Computed values

Compound	Case	Method	Remark	Shortest Sb-N distance (center to ligand) [Å]	Longest Sb-N distance (center to ligand) [Å]	Smallest N-Sb-N angle [degrees]	Largest N-Sb-N angle [degrees]
gaseous Sb(NMe2)3⁻	doublet, anion of: tris(dimethylamido)antimony	ωB97X-D3(BJ)	the ion is at best metastable	2.107	2.193	84	137